DFT results

* CrFePt₂ (#119): hybrid DFT (HSE06) minimum optical phonon frequency ω_min at the Γ point (imaginary modes negative) 124.2 1/cm